| compound | case | method | remark | result |
|---|---|---|---|---|
| Al(hfac)Cl2 adsorbed on Al-terminated θ-CuAl2(001) | hfac: hexafluoroacetylacetonate | detailed balance with unit sticking on optB88-vdW//rev-vdW-DF2 | the same calculation in rev-vdW-DF2 missed its lab check on binding energies | log10 of the rate constant for desorption in s⁻¹ at 200 °C -11.2; log10 of the rate constant for desorption in s⁻¹ at 300 °C -6.0; log10 of the rate constant for desorption in s⁻¹ at 400 °C -2.3 |
| aqueous-phase conversion of [GeF2(OH)3]⁻ to [GeF3(OH)2]⁻ by HF with release of H2O | - | ωB97M-V/SMD//B3LYP-D4 with 12 explicit outer waters plus a DLPNO-CCSD(T) correction found without them | not checked against measurements, and ωB97M-V/SMD's mean absolute error on binding constants is 1.8 log units | logarithm of the equilibrium constant (log_10 K) at 25 °C 2.3 |
| electron-induced cleavage of a free MoCl5(NH2) molecule into neutral MoCl5, the NH2⁺ fragment ion and 2 outgoing electrons | - | PBE0-D3(BJ)//ωB97X-D3(BJ) | not checked against measurements | 0 K thermochemical threshold energy 12.47 eV |
| SiHCl2* dissociation into SiCl2* and H* on the Si-terminated C49-TiSi2(021) surface (a < c < b) | - | harmonic transition-state theory on r2SCAN+rVV10//rev-vdW-DF2 | the same calculation in rev-vdW-DF2 missed its lab check on barriers | log10 of the forward rate constant in s⁻¹ at 200 °C 7.5; log10 of the forward rate constant in s⁻¹ at 300 °C 8.5; log10 of the forward rate constant in s⁻¹ at 400 °C 9.2; log10 of the reverse reaction rate per site in s⁻¹ at unit coverages and 300 °C 5.4 |
| AlCl3 + AlH(CH3)2 → AlHCl2 + Al(CH3)2Cl (gas-phase ligand exchange) | - | collision theory for hard spheres 5 Å across | not checked against measurements; no saddle was found, and the real rate may be far lower; the pair may be trapped as a complex | common logarithm of an upper bound on the second-order rate coefficient in cm³ molecule⁻¹ s⁻¹ at 100 °C in the infinite-pressure limit -9.5; common logarithm of an upper bound on the second-order rate coefficient in cm³ molecule⁻¹ s⁻¹ at 200 °C in the infinite-pressure limit -9.4; common logarithm of an upper bound on the second-order rate coefficient in cm³ molecule⁻¹ s⁻¹ at 300 °C in the infinite-pressure limit -9.4; common logarithm of an upper bound on the second-order rate coefficient in cm³ molecule⁻¹ s⁻¹ at 400 °C in the infinite-pressure limit -9.3 |
| H-terminated Si(001)-(2×1) | reaction SiH3CH3(g) + H* → SiH2CH3* + H2(g) (exchange with a surface group; the two bonds swap partners) at a surface Ge atom next to Si, simulation box cross-sectional area: 2.36 nm2 | r2SCAN+rVV10 | - | product bond length r(Si–Ge) for the newly formed bond 2.38 Å |
| oxygen vacancy in amorphous In–Ga–Zn–O (In:Ga:Zn = 4:2:3) | averaged across samples | DFT (r2SCAN) | a learned potential made the glass; not checked against measurements; the RPA puts such levels lower in energy | EC − ε(+2/0) with each charge state at its lowest-energy site -0.45 eV |
| AlMe3 adsorbed on aminated monoclinic HfO2(001), with 3.8 bridging NH2 and 3.8 bridging OH per nm² | coverage 0.95 × 10¹⁴ cm⁻², molecular state | r2SCAN+rVV10 | the surface is metastable, as it has a lower form | E_def(surface) 0.26 eV; ΔE_def of the adsorbate 0.61 eV; interaction energy between the deformed adsorbate and the deformed surface -2.50 eV; nonlocal dispersion contribution to the adsorption energy -0.44 eV |
| Ir(111), with a quarter layer of O in fcc hollows (2×2) | surface Ir atom (bonded to 9 Ir, and to N of the adsorbate; 1.0 Å below the adsorbate-free surface's top heavy atom) beside intact adsorbed NO, coverage 0.98 per nm² | RPBE ΔSCF on r2SCAN+rVV10 geometries | - | iridium 4f7/2 electron binding energy below the Fermi level after calibration against a single experimental peak 61.59 eV; Ir 4f7/2 BE shift from the substrate signal 0.78 eV |
| rutile TiO2 supercell (8 formula units) containing 1 oxygen vacancy and 2 Sc substituting for Ti | film orientation: (101), in-plane lattice: clamped to MoO2, space group: P1, configuration: lowest in energy found | DFT-PBEsol | not checked against measurements | strain energy E_strain relative to the zero-stress cell 30.5 meV per formula unit; average in-plane normal stress (positive in tension) 5.3 GPa; εin-plane imposed through the basal lattice constant (tensile strain positive) 4.28 %; strain applied to the film plane via the c lattice parameter (tension positive) -8.86 % |
| clean (110) surface of molybdenum | bis(ethylcyclopentadienyl)ruthenium adsorbed on a full inhibitor layer of butylphosphonic acid (bound by BuPO3H2 → PC4H10O3* + ½ H2; 5.9 per nm²), less one molecule per cell,, 1.54 nm² of surface per supercell | r2SCAN+rVV10 | not checked against measurements; the reference layer relaxed to a lower form | molecular ΔE_ads (negative for binding) -0.66 eV |
| amorphous InGaZnO4 quenched at 3 K/ps | O atom (bonded to 1 In, 1 Ga and 2 Zn; 2.92 Å from the defect) at an O vacancy (charge +2; the missing O was bonded to 1 In, 1 Ga and 2 Zn; nearest metals Zn at 2.1 Å, Zn at 2.2 Å, Ga at 2.2 Å, In at 2.3 Å and Ga at 2.9 Å) | DFT (r2SCAN) | not checked against measurements; a learned potential made the glass; without the cell's charged background, about 0.2 eV higher per unit of positive charge; with the core hole its sign may differ | initial-state ΔBE(O 1s) vs. the O mean in the defect-free film -0.04 eV; initial-state ΔBE(O 1s) vs. the same atom without the defect 0.03 eV |